Computed values

crystal; method; remark; hop frequency per pathway in the easiest direction at 25 °C [s⁻¹]; hop frequency per pathway in the easiest direction at 100 °C [s⁻¹]; hop frequency per pathway in the easiest direction at 250 °C [s⁻¹]; hop frequency per pathway in the easiest direction at 400 °C [s⁻¹]
Cu/Mo(110) (single adatom); transition-state theory on PBEsol with r2SCAN+rVV10's prefactor; the same calculation in r2SCAN+rVV10 missed its lab check on barriers; 3.1e+07; 2.6e+08; 2.8e+09; 1.1e+10
single Ru adatom on Cu(100) with 0.25 ML Si substituted into the top layer; transition-state theory on PBEsol with r2SCAN+rVV10's prefactor; "not checked against measurements; the adatom is metastable, as it's lower once it enters or rearranges the surface; functionals disagree on its spin; the added element's arrangement is assumed"; 1.1e-15; 3.7e-10; 0.00078; 2.5